Computed values

In2GaF5 [I4mm] by r2SCAN+rVV10 => ΔV_vac across the monolayer 2.60 eV, monolayer thickness excluding van der Waals radii 3.81 Å, monolayer strain on release from the crystal -4.7 %, bulk interlayer spacing 4.42 Å, distance of closest approach between atoms of different layers 3.00 Å
ordered Bi₂Se₁.₅S₁.₅ [Pmc2₁] by r2SCAN+rVV10 => ΔV_vac across the monolayer 0.09 eV, monolayer thickness excluding van der Waals radii 6.25 Å, bulk interlayer spacing 5.79 Å, distance of closest approach between atoms of different layers 3.39 Å